HSE06+D3(BJ) gives a sheet of NbWS2Te2 (Cm) (1 layer) a calculated E_gap of 0.00 eV.
PBEsol gives a slab model of the (10-10) surface of Nb2YB6 (about 14 Å thick ({11-20} on the underlying hexagonal axes)) a work function Φ of 5.04 eV.
GAM predicts that neutral antisite Tl on the Lu sublattice (Tl(Lu)) (8-fold site) in Tl3Lu5 (#193) (32-atom cell, Tl-rich) (remark: doubtful: it includes the strain energy of another functional's geometry) has a defect formation energy of 1.01 eV.
PBEsol gives the (001) surface of Ti2VSi6 (C222) (12.9 Å film) a work function Φ of 3.73 eV.
r²SCAN gives NpB6 (#123) a maximum local spin moment of 3.920 μ_B.
SCAN0 predicts that a Ti substitutional on Fe (Ti(Fe)) in FeNaFr2Cl6 (#225) (1 in 4) (remark: doubtful) has a calculated largest gap near EF of 1.455 eV.
r²SCAN+rVV10 predicts that W substituting for Si (site 2 of 2) in SiSe2 (P21/c) (1 in 8) (remark: doubtful: it includes the strain energy of another functional's geometry) has an energy of substitution of 2.43 eV.
PBEsol predicts that the Al3AgCo2(110) surface (#123) (6.0 Å film) has an average distance from each atom to its closest neighbor of 2.477 Å, a geometric slab thickness excluding atomic radii of 4.209 Å and a separation of the closest pair of atoms of 2.368 Å.
r²SCAN predicts that the Al4V5(110) surface (#139) (18.4 Å film) has a calculated E_gap of 0.00 eV.
r²SCAN predicts that a Sb substitutional on Ge (Sb(Ge)) in ordered LiSn0.5Ge0.5S2 (#8) (1 in 4) (remark: doubtful) has a lattice parameter a of 8.450 Å.
PBEsol+DMFT predicts that a neutral vacant S site (Va(S)) (next to 1 Cu, 2 Ni and 1 S) in CuNi3S8 (#148) (24-atom cell) has a maximum dynamically screened moment of a d shell in the paramagnetic state of 0.432 μ_B and a maximum instantaneous local moment of a d shell of 1.129 μ_B.
MS-B86bl predicts that the ordered Hg0.6Zn0.4Te(100) surface (#44) (8.9 Å film) has a conduction band minimum below the vacuum level of 3.90 eV.
PBEsol predicts that LaBiO4 (C2/c) has a Voigt–Reuss–Hill shear modulus of 52.83 GPa, a modulus of elasticity (Hill average) of 138.1 GPa, a ν (Hill average) of 0.307, a polycrystalline longitudinal sound velocity of 4.939 km s⁻¹ and a transverse wave speed cT in a polycrystalline solid of 2.606 km s⁻¹.
HSE06 predicts that a neutral In vacancy (site 2 of 2) in Sc5In3N8 (P2/m) (32-atom cell, from the pure elements) (remark: doubtful: it includes the strain energy of another functional's geometry) has a defect formation energy of 6.49 eV.
LDA predicts that a Cd substitutional on Ga (Cd(Ga)) in Ga6Ta10N (#162) (1 in 12) (remark: doubtful: it includes the strain energy of another functional's geometry) has an energy of substitution of 2.17 eV.
PBEsol gives the MoTiSi(001) surface (#62) (16.1 Å film) a DOS near EF (about ±0.2 eV) of 0.602 states/eV per atom.
PET-OMat-S (machine-learned potential) gives Ti2Co3NiSi3Ge (P1) a transverse wave speed cT in a polycrystalline solid of 3.239 km s⁻¹ and a θD from elastic constants of 457.8 K.
PBEsol gives a neutral vacant Si site (Va(Si)) (site 1 of 4) in Sn7Ge3Si4 (#1) (42-atom cell, from the pure elements) (remark: doubtful: a label or description may not fit the structure that was computed) a defect formation energy of -0.67 eV.
PBEsol+DMFT gives Sn2CoFeLa2N2 (#115) a maximum dynamically screened moment of a d shell in the paramagnetic state of 1.955 μ_B, a maximum instantaneous local moment of a d shell of 2.328 μ_B and a m*/m_band of 2.748.
PBEsol gives the Zn2AgBa(11-20) surface (#166) (9.0 Å film) an E_surf of 0.75 J m-2.
rVV10 predicts that an atomically thin sheet of ordered Sb2S1.5Te1.5 (#10) (1 layer) (remark: doubtful: the gap is so narrow that the bands may be crossed or inverted) has a calculated E_gap of 0.09 eV.
r²SCAN predicts that the AlNbZrC(11-20) surface (#187) (4.8 Å film) has a work function Φ of 3.53 eV.
r²SCAN predicts that CdPb4STe4 (#166) has a cell volume per atom of 31.7 A^3/atom.
r²SCAN predicts that Ga2Ni2LaMg (#164) has a calculated E_gap of 0.00 eV.